Simulation summary

| crystal | space group | system | method | result |
|---|---|---|---|---|
| sodium tungsten oxide (NaWO₃) | C2/m | - | DFT (r2SCAN) | formation energy from the elements -2.25 eV atom⁻¹ |
| BH₂O₅P | P1 | - | r2SCAN+D4 | volume 9.6 Å3/atom |
| Sc3Ti2Ge3 | P63/mcm | (0001) surface | DFT (r2SCAN) | CH₄ adsorption energy ΔE_ads in the molecular state from r2SCAN -0.36 eV |
| Mg2PtAu | P4/mmm | - | DFT (r2SCAN) | formation energy from the elements -0.74 eV atom⁻¹ |